zinc-blende GaP, defect pair of an interstitial hydrogen atom and a gallium vacancy defect, charge 0, spin 1, about C3v symmetry, nucleus: P with 4 Ga at 2.36 to 2.37 Å, 3.9 Å from the atom with the most spin, mean of 3 alike; HSE06 (remark: the isotropic part lacks core polarization); principal ³¹P hyperfine value (smallest in size): 3.25 MHz; principal ³¹P hyperfine value (middle in size): 3.47 MHz; principal ³¹P hyperfine value (largest in size): 22.0 MHz